Computed values

Calculations on the band of the skeletal bend at N bonded to two C and two Mo (the higher in wavenumber of 2 such; one mode per cell) at the reacting site after the step NMe2* → MeN=CH2* + H* (earlier: NMe2 is adsorbed alone) on clean Mo(110) (simulation cell of 1.1 nm²) with r2SCAN+rVV10 (remark: the product may have lower forms) yield a relative contribution of the named vibration to the band of 30 %. Calculations on the band of the umbrella of CH3 bonded to N (mixed with the antisymmetric deformation of CH3 bonded to N; antisymmetric deformation of CH3 bonded to Si; the higher in wavenumber of 2 such; one mode per cell) at the reacting site after the step SiMe3(NMe2) → SiMe3* + NMe2* on clean GaN(10-10) (simulation cell of 1.0 nm²) with r2SCAN+rVV10 (remark: the product may have lower forms) yield a relative contribution of the named vibration to the band of 48 %. With r2SCAN+rVV10, we obtain for the band of the skeletal bend at C bonded to three C and O (mixed with the skeletal bend at Hf bonded to two Cl and three O; rock of CH3 bonded to C; one mode per cell) at the reacting site after the step O-HfCl3* + tBuOH → O-HfCl2(OtBu)* + HCl (earlier: HfCl4 binds at O-H and loses Cl as HCl) on α-cristobalite SiO2(101) with 4.9 single silanols per nm² (1.6 nm² cell) (remark: the product may have lower forms) a relative contribution of the named vibration to the band of 37 %. Calculations on the band of the rock of NH2 bonded to Si (the higher in wavenumber of 2 such; 2 modes per cell) at the reacting site after the step Ru(chd)(CO)3 → Ru(chd)(CO)2* + CO (chd = 1,3-cyclohexadiene) on (0001)-oriented β-Si3N4 with 6.0 NH2 and 6.0 NH surface species per nm² (simulation cell of 1.5 nm²) with r2SCAN+rVV10 (remark: the product may have lower forms; less sure, as it couples to atoms that were held) yield a relative contribution of the named vibration to the band of 62 %. Calculations on the band of the rock of CH3 bonded to Si (mixed with the wag of SiH2 bonded to C and Ge; 2 modes per cell) at the reacting site after the step SiH3CH3(g) → SiH2CH3* + H* (at two bonded surface atoms (bare Ge and bare Ge)) on Si(110) covered with hydrogen except at the reacting site (simulation cell of 1.3 nm²) with r2SCAN+rVV10 (remark: the product may have lower forms) yield a relative contribution of the named vibration to the band of 60 %. With r2SCAN+rVV10, we obtain for the band of the bend of OH bonded to Ga and In (mixed with the antisymmetric deformation of SiH3 bonded to O; umbrella of SiH3 bonded to O; the higher in wavenumber of 2 such; one mode per cell) at the reacting site after the step O-H* + SiH3(NiPr2) → O-SiH3* + HNiPr2 on amorphous InGaZnO4 with a surface OH density of 6.9 nm⁻² (simulation cell of 1.2 nm²) (remark: one small patch, and a learned potential made the glass; the product may have lower forms) a relative contribution of the named vibration to the band of 54 %. Calculations on the band of the bend of NH bonded to C and two Co (mixed with the bend of CH bonded to two C; the highest in wavenumber of 3 such; one mode per cell) at the reacting site after the step aniline → NHPh* + H* (aniline dissociates at a bond to H) on clean Co(0001) (simulation cell of 0.8 nm²) with r2SCAN+rVV10 (remark: the product may have lower forms) yield a relative contribution of the named vibration to the band of 52 %. Calculations on the band of the bend of CH bonded to two C and two Ta (mixed with the C-C stretch of CH bonded to two C and Ta; the highest in wavenumber of 9 such; one mode per cell) at the reacting site after the step RuCp2 → Ru(C5H5)* + C5H5* on bare Ta(110) (1.2 nm² cell) with r2SCAN+rVV10 (remark: the product may have lower forms) yield a relative contribution of the named vibration to the band of 63 %. Calculations on the band of the rock of SH2 bonded to Zn (mixed with the wag of SH2 bonded to Zn; the lower in wavenumber of 2 such; 2 modes per cell) at the reacting site before the step S-H* + HfCl4 → S-HfCl3* + HCl on H2S/zb-ZnS(110) (one molecule per top-layer Zn, 1/3 dissociated into SH and H) (simulation cell of 1.2 nm²) with r2SCAN+rVV10 yield a relative contribution of the named vibration to the band of 76 %. With r2SCAN+rVV10, we obtain for the band of the skeletal bend at Mo bonded to Cl and five O (mixed with the antisymmetric Zr-O stretch of O bonded to Mo and two Zr; one mode per cell) at the reacting site after the step O-H* + MoO2Cl2 → O-MoO2Cl* + HCl on hydroxylated m-ZrO2(001) with 7.5 bridging OH/nm² (simulation cell of 1.1 nm²) (remark: the product may have lower forms; less sure, as it couples to atoms that were held) a relative contribution of the named vibration to the band of 29 %. Calculations on the band of the Al-O stretch of OH bonded to two Al and Hf (one mode per cell) at the reacting site before the step O-H* + O-Hf(OH)3* → (O)2Hf(OH)2* + H2O (earlier: HfCl4 binds at O-H and loses Cl as HCl, then H2O replaces the grafted group's Cl with OH, releasing HCl (three times)) on hydroxylated α-Al2O3(0001), with 15.3 bridging OH per nm² (1.4 nm² cell) with r2SCAN+rVV10 (remark: less sure, as it couples to atoms that were held) yield a relative contribution of the named vibration to the band of 67 %. With r2SCAN+rVV10, we obtain for the band of the bend of OH bonded to two La and Mo (mixed with the Mo-O stretch of O bonded to La and Mo; the higher in wavenumber of 2 such; one mode per cell) at the reacting site after the step O-H* + MoO2Cl2 → O-MoO2Cl* + HCl on hydroxylated hexagonal La2O3(0001) with 10.0 × 10¹⁴ OH per cm² (simulation cell of 1.2 nm²) (remark: one of several forms of this termination; the product may have lower forms) a relative contribution of the named vibration to the band of 57 %.